{"formula": "MgO(100)/ZnIn2Se4(100) interface", "xc": "r2SCAN+rVV10 with HSE06 band edges", "ΔE_v (MgO relative to ZnIn2Se4) [eV]": 0.683, "ΔE_c (MgO relative to ZnIn2Se4) [eV]": 5.56}
{"formula": "P63/mcm Sc5Si3(10-10) on P42/mnm SnO2(100)", "xc": "r2SCAN+rVV10 with HSE06 band edges", "remark": "this method failed a lab check: a barrier's change between two metals on one substrate", "electron Schottky barrier [eV]": -0.426, "hole Schottky barrier [eV]": 3.28}